Crystal & Space group & System & Method & Remark & WF [eV] \\
\hline
Hf$_6$In$_2$S(111) surface & #225 & 10.5 Å thick film & r²SCAN & - & 4.1 \\
Bi2Sb2Se3Te3 & - & neutral Sb-on-Te antisite (6-fold site) in a sheet, 20-atom cell & DFT-LDA & doubtful & 5.4 \\
Sr$_4$Cu$_2$Al$_3$(110) surface & #12 & 15.5 Å thick film & HSE & - & 2.6 \\
BaAl2Sn2 & P4/nmm & (100) surface, 7.6 Å film & GGA-PBEsol & - & 3.7 \\
Ti$_3$Cu$_4$Si$_2$(10$\bar{1}$0) surface & #189 & 20.9 Å thick film & GGA-PBEsol & - & 3.7 \\
ordered PdGe$_{0.5}$Si$_{0.5}$(100) surface & #4 & 9.8 Å thick film & DFT-LDA & - & 4.8 \\
V$_3$Mo$_2$Ru(110) surface & #123 & 8.5 Å thick film & r²SCAN & - & 4.6 \\
Mg$_3$RhCu$_2$(10$\bar{1}$0) surface & #164 & 15.2 Å thick film & r2SCAN+D3(BJ)-ATM & - & 3.8 \\